| Compound | Space group | System | Method | Remark | Result |
|---|---|---|---|---|---|
| diffusion of the pair of substitutional P and a vacancy on Si sites along the coincidence interface of C54 TiSi2(001) with Si-terminated 3C-SiC(111) | - | matched at 3:7 surface cells, rotated by 10.7°, SiC strained by 1.6% and 1%, with a the shortest axis and c the longest | DFT (r2SCAN) | this method missed its lab check; an idealized interface | energy barrier to migration along [110] 1.98 eV; activation energy for in-plane migration normal to [110] 1.98 eV; lowest-direction migration energy relative to bulk 1.37 eV; migration barrier in the easiest direction minus the bulk's, plus the segregation energy -0.86 eV |
| ZrSi2 | Cmcm | vacancy-mediated tin diffusion, on Si's site, paired with a vacancy of Si, axes c < a < b | RPBE on r2SCAN geometries | not checked against measurements; activation energies built on it missed their lab check | in-plane migration barrier, (010) plane 0.91 eV; E_m (3D), upper bound 2.30 eV; highest saddle-point energy for solute jumps, relative to the most stable solute–vacancy pair 0.45 eV |
| HfC | Fm-3m | vacancy-mediated gold diffusion, on Hf's site, paired with a vacancy of Hf | RPBE on r2SCAN geometries | not checked against measurements; an upper bound; a lower path may be missing; activation energies built on it missed their lab check | E_m (3D) 4.52 eV; highest saddle-point energy for solute jumps, relative to the most stable solute–vacancy pair 4.39 eV |
| MoC | P-6m2 | vacancy-mediated tin diffusion, on C's site, paired with a vacancy of C | optB86b-vdW on r2SCAN geometries | not checked against measurements; an upper bound; activation energies built on it missed their lab check | in-plane migration barrier, (001) plane 2.81 eV; E_m (3D), upper bound 4.70 eV; highest saddle-point energy for solute jumps, relative to the most stable solute–vacancy pair 2.71 eV |